Computed values

With r²SCAN+rVV10, we obtain for orthorhombic RuBrCl$_2$ (space group Ama2, no. 40) an unsigned quadrupole coupling constant (QCC) of Br of 292 MHz and a Br NQR frequency ν$_{NQR}$ (highest line) of 148 MHz.

Calculations on tetragonal CuPd$_3$La$_2$Si$_4$ (space group P-4m2, no. 115) with DFT (r2SCAN) yield an unsigned quadrupole coupling constant (QCC) of Cu of 4.40 MHz and a Cu NQR frequency ν$_{NQR}$ (highest line) of 2.20 MHz.

With DFT (r2SCAN), we obtain for hexagonal CdSrAsH (space group P6$_3$mc, no. 186) an unsigned quadrupole coupling constant (QCC) of H of 0.022 MHz and a H NQR frequency ν$_{NQR}$ (highest line) of 0.017 MHz.

With DFT (r2SCAN), we obtain for Zr3Co2RuGa3 (space group P-62m) an unsigned quadrupole coupling constant (QCC) of Co of 84.4 MHz, a Co NQR frequency ν$_{NQR}$ (highest line) of 18.1 MHz, a V$_{zz}$(Ru) of 14.6 ×10²¹ V/m², an EFG asymmetry (Ru) of 0.00, an unsigned quadrupole coupling constant (QCC) of Ru of 162 MHz and a Ru NQR frequency ν$_{NQR}$ (highest line) of 48.6 MHz.

With DFT (r2SCAN), we obtain for monoclinic Sr$_2$BiCmO$_6$ (space group P2$_1$/c, no. 14) an unsigned quadrupole coupling constant (QCC) of Bi of 40.3 MHz and a Bi NQR frequency ν$_{NQR}$ (highest line) of 6.39 MHz.

With r²SCAN+rVV10, we obtain for CsBa2YI8 (space group P2/m) an unsigned quadrupole coupling constant (QCC) of Ba of 31.5 MHz, a Ba NQR frequency ν$_{NQR}$ (highest line) of 16.0 MHz, a V$_{zz}$(Y) of 3.14 ×10²¹ V/m² and an EFG asymmetry (Y) of 0.37.

With DFT (r2SCAN), we obtain for MgPd2Ga4 (space group P42/mnm) an unsigned quadrupole coupling constant (QCC) of Pd of 43.1 MHz, a Pd NQR frequency ν$_{NQR}$ (highest line) of 12.9 MHz, a V$_{zz}$(Ga) of -9.24 ×10²¹ V/m², an EFG asymmetry (Ga) of 0.22, an unsigned quadrupole coupling constant (QCC) of Ga of 38.2 MHz and a Ga NQR frequency ν$_{NQR}$ (highest line) of 19.3 MHz.

Calculations on CuMnTeSe (space group R3m) with r²SCAN+rVV10 yield an unsigned quadrupole coupling constant (QCC) of Mn of 11.5 MHz, a Mn NQR frequency ν$_{NQR}$ (highest line) of 3.45 MHz, a V$_{zz}$(Te) of -14.5 ×10²¹ V/m², an EFG asymmetry (Te) of 0.32, a V$_{zz}$(Se) of 4.66 ×10²¹ V/m² and an EFG asymmetry (Se) of 0.29.

Calculations on tetragonal ZnCoLa$_2$N (space group P4/mmm, no. 123) with DFT (r2SCAN) yield an unsigned quadrupole coupling constant (QCC) of Co of 84.2 MHz, a Co NQR frequency ν$_{NQR}$ (highest line) of 18.0 MHz, a V$_{zz}$(N) of 0.27 ×10²¹ V/m², an EFG asymmetry (N) of 0.00, an unsigned quadrupole coupling constant (QCC) of N of 0.135 MHz and a N NQR frequency ν$_{NQR}$ (highest line) of 0.101 MHz.

With DFT (r2SCAN), we obtain for hexagonal In$_3$Au$_2$La$_3$ (space group P-62m, no. 189) an unsigned quadrupole coupling constant (QCC) of In of 172 MHz and an In NQR frequency ν$_{NQR}$ (highest line) of 28.6 MHz.

Calculations on tetragonal PdRhTiGe (space group I-4m2, no. 119) with DFT (r2SCAN) yield an unsigned quadrupole coupling constant (QCC) of Ge of 34.1 MHz and a Ge NQR frequency ν$_{NQR}$ (highest line) of 5.69 MHz.

With DFT (r2SCAN), we obtain for rhombohedral AlGa$_2$Pd$_4$Sr (space group R-3m, no. 166) an unsigned quadrupole coupling constant (QCC) of Ga of 24.9 MHz, a Ga NQR frequency ν$_{NQR}$ (highest line) of 12.5 MHz, a V$_{zz}$(Al) of -0.32 ×10²¹ V/m², an EFG asymmetry (Al) of 0.00, an unsigned quadrupole coupling constant (QCC) of Al of 1.13 MHz and an Al NQR frequency ν$_{NQR}$ (highest line) of 0.339 MHz.